DFT results

Within r2SCAN-L, Pd5ZnAs (space group P4/mmm) (lattice parameters set to MgPd5As values) is found to have a density of states within about 0.2 eV of the Fermi level of 0.418 states/eV per atom.